* W–O bond-breaking step in the wet etching of WO₃ (modeled by the WO₂(OH)-OWO₂OH cluster) by CH3COOH(aq), plus 3 explicit H2O, etchant conc. 1 M, route beginning with attachment of the incoming group to the metal: ωB97M-V/SMD//B3LYP-D4 (remark: this method missed its lab check; no saddle was found, so a constrained structure stands in for it; includes the metal's uptake of water; the metal may hold too few waters; forms with a further bridge, which can be much lower, were left out) relative electronic energy of TS3 (W-O scission, separated reactants set to zero) -56.9 kJ/mol
* SiC (carborundum) [F-43m, no. 216], H_i at a (110) anti-phase boundary (APB), laterally displaced from the ideal structure, net charge +1 e (e > 0): r²SCAN nearest-neighbour distance of H at the lowest-energy site in the fault 1.481 Å, nearest-neighbor distance of H far from the fault 1.11 Å